{"formula": "FeNbW", "sg": "No. 74", "xc": "DFT (PBEsol)", "density of states N(E) averaged over approximately E_F ± 0.2 eV [states/eV per atom]": 1.239, "spin polarisation of the electronic states near the Fermi level [%]": -7.82, "Voigt–Reuss–Hill shear modulus [GPa]": 67.22, "modulus of elasticity (Hill average) [GPa]": 183.2, "largest single-site spin moment (m_max) [μB]": 0.906, "Poisson's ratio ν_H in the Hill approximation": 0.363}
{"formula": "ZnMgSr", "sg": "No. 129", "xc": "r²SCAN+D4", "density of states N(E) averaged over approximately E_F ± 0.2 eV [states/eV per atom]": 0.647}
{"formula": "Al₄CuPtRu₂", "sg": "No. 21", "xc": "HSE12s", "density of states N(E) averaged over approximately E_F ± 0.2 eV [states/eV per atom]": 0.429}
{"formula": "RuCoW", "sg": "No. 44", "xc": "optB88-vdW", "density of states N(E) averaged over approximately E_F ± 0.2 eV [states/eV per atom]": 1.368, "mean Fermi speed [10⁵ m/s]": 2.714, "spin polarisation of the electronic states near the Fermi level [%]": -17.76, "largest single-site spin moment (m_max) [μB]": 0.787}
{"formula": "WTi₃CN", "sg": "No. 44", "xc": "HISS", "density of states N(E) averaged over approximately E_F ± 0.2 eV [states/eV per atom]": 0.264}
{"formula": "Cu₂LaP₂", "sg": "No. 164", "xc": "DFT (PBEsol)", "density of states N(E) averaged over approximately E_F ± 0.2 eV [states/eV per atom]": 0.567, "Voigt–Reuss–Hill shear modulus [GPa]": 37.97, "modulus of elasticity (Hill average) [GPa]": 101.9, "elastic stiffness coefficient c11 [GPa]": 171.4, "elastic stiffness coefficient c12 [GPa]": 66.18, "elastic stiffness coefficient c13 [GPa]": 74.39}
{"formula": "Cu₃Mg", "sg": "No. 139", "xc": "hybrid DFT (HSE06)", "density of states N(E) averaged over approximately E_F ± 0.2 eV [states/eV per atom]": 0.255, "mean Fermi speed [10⁵ m/s]": 13.22}
{"formula": "Pd₃TeS₃Se₂", "sg": "No. 8", "case": "fixed Pt₃TeS₃Se₂ cell", "xc": "rVV10", "density of states N(E) averaged over approximately E_F ± 0.2 eV [states/eV per atom]": 0.431}
{"formula": "W₅Mo₃", "sg": "No. 65", "xc": "DFT (r2SCAN)", "density of states N(E) averaged over approximately E_F ± 0.2 eV [states/eV per atom]": 0.425}
{"formula": "Mn₂V", "sg": "No. 139", "xc": "DFT-LDA", "density of states N(E) averaged over approximately E_F ± 0.2 eV [states/eV per atom]": 1.216, "mean Fermi speed [10⁵ m/s]": 3.002}
{"formula": "NbTi₂Si₂", "sg": "No. 127", "case": "ε_[110] = -3%, uniaxial", "xc": "DFT (r2SCAN)", "density of states N(E) averaged over approximately E_F ± 0.2 eV [states/eV per atom]": 0.445, "strain-induced change in total energy [meV/atom]": 12.85, "uniaxial stress (+ tensile, − compressive) [GPa]": -8.897}
{"formula": "RhMo", "sg": "No. 123", "xc": "DFT-LDA", "density of states N(E) averaged over approximately E_F ± 0.2 eV [states/eV per atom]": 0.499, "mean Fermi speed [10⁵ m/s]": 7.513, "energy relative to the Pmma phase [meV/atom]": 18.02}
{"formula": "Zn₂AuY₂Tb", "sg": "No. 164", "xc": "DFT (PBEsol)", "density of states N(E) averaged over approximately E_F ± 0.2 eV [states/eV per atom]": 1.862, "spin polarisation of the electronic states near the Fermi level [%]": -56.53, "largest single-site spin moment (m_max) [μB]": 5.860}
{"formula": "γ''-Ni₃Nb", "sg": "No. 139", "case": "uniaxial ε_[001] = +2%, ε_⊥ = 0", "xc": "DFT (PBEsol)", "density of states N(E) averaged over approximately E_F ± 0.2 eV [states/eV per atom]": 0.424, "mean Fermi speed [10⁵ m/s]": 3.976, "strain-induced change in total energy [meV/atom]": 4.927, "uniaxial stress (+ tensile, − compressive) [GPa]": 6.512}
{"formula": "Y3ZnCu2", "sg": "P4/mmm", "xc": "hybrid DFT (HSE06)", "density of states N(E) averaged over approximately E_F ± 0.2 eV [states/eV per atom]": 0.476}
{"formula": "CaZnAl", "sg": "C2/m", "xc": "optB88-vdW", "density of states N(E) averaged over approximately E_F ± 0.2 eV [states/eV per atom]": 0.476}
{"formula": "Ti₄AsInN₂", "sg": "No. 187", "xc": "r²SCAN+SOC", "density of states N(E) averaged over approximately E_F ± 0.2 eV [states/eV per atom]": 0.475}
{"formula": "full-Heusler GaCo₂Fe", "case": "+2.4% (001) biaxial strain", "xc": "HSE03", "density of states N(E) averaged over approximately E_F ± 0.2 eV [states/eV per atom]": 0.686, "spin polarisation of the electronic states near the Fermi level [%]": -63.62, "largest single-site spin moment (m_max) [μB]": 3.260, "strain-induced change in total energy [meV/atom]": 4.592, "mean in-plane stress σ_∥ (positive = tensile) [GPa]": 4.074}
{"formula": "zirconium diselenide", "sg": "No. 166", "case": "fixed ZrS₂ cell", "xc": "rVV10", "density of states N(E) averaged over approximately E_F ± 0.2 eV [states/eV per atom]": 0.139}
{"formula": "CuIrY₂C", "sg": "No. 123", "case": "fixed Y₂IrAuC cell", "xc": "MS0", "density of states N(E) averaged over approximately E_F ± 0.2 eV [states/eV per atom]": 0.294}
{"formula": "Al₂Ga₂AsN₃", "sg": "No. 156", "xc": "DFT (r2SCAN)", "density of states N(E) averaged over approximately E_F ± 0.2 eV [states/eV per atom]": 0.144}
{"formula": "Au₃Mg₂Ca", "sg": "No. 123", "xc": "WC", "density of states N(E) averaged over approximately E_F ± 0.2 eV [states/eV per atom]": 0.360}
{"formula": "Ti2InC", "sg": "R3m", "xc": "LAK", "density of states N(E) averaged over approximately E_F ± 0.2 eV [states/eV per atom]": 0.284, "mean Fermi speed [10⁵ m/s]": 4.825}
{"formula": "Ni3Ag3Sn2", "sg": "P-6m2", "xc": "TM", "density of states N(E) averaged over approximately E_F ± 0.2 eV [states/eV per atom]": 0.596}